With hybrid DFT (HSE06), we obtain for chalcopyrite MgGeSb2 a V/N of 31 Å³/atom.
Calculations on NiAuAl2 (P3m1) with HSE12+SOC yield a V/N of 15 Å³/atom.
With DFT-PBEsol, we obtain for MgInAlO4 (R3m) a V/N of 11 Å³/atom.
Calculations on Cu6MoTi2 (P6/mmm) with mBEEF yield an electronic density of states near the Fermi level (within about 0.2 eV) of 0.400 states/eV per atom.
Calculations on anhydrous copper nitroprusside (CuFeC5N6O) ((001) biaxial strain, ε = +1.2%) with DFT-PBEsol yield a largest local magnetic moment (spin contribution) of 0.659 Bohr magnetons, an E_strain of 3.068 meV/atom and a mean biaxial stress (tension positive) of 2.063 GPa.
With DFT-PBEsol, we obtain for ZnRh3 (P4/mmm) a ρ0 × λ (∥ c) of 9.726 10⁻¹⁶ Ω m².
With optB86b-vdW, we obtain for AlNb2Sc (P4/mmm) (remark: doubtful) a Fermi velocity averaged over the Fermi surface of 2.625 10⁵ m/s.
Calculations on GaAlSc2 (P4/mmm) with hybrid DFT (HSE06) yield a calculated band gap of 0.0 eV.
With hybrid DFT (HSE06), we obtain for PdCoP (P4/nmm) an E_form of -0.5 eV per atom.
With DFT (r2SCAN), we obtain for In3CdRh2 (Fmmm) an E_form of -0.4 eV per atom.
With DFT-PBEsol, we obtain for Sn3AuBa (I4mm) a phonon resistivity ρph perpendicular to c at T = 300 K of 14.53 μΩ·cm, a 300 K lattice-scattering resistivity along c of 76.76 μΩ·cm, an e-ph coupling constant of 0.314 and an electron mean free path (EMFP) at 300 K of 12.47 nm.
Calculations on CaGeTe2 (R-3m) (at 2 GPa) with DFT-PBEsol yield a lowest zone-center optical phonon frequency (negative if imaginary) of 89.07 1/cm, an ε∞ (isotropic average) of 14.07 and a mean long-wavelength refractive index of 3.751.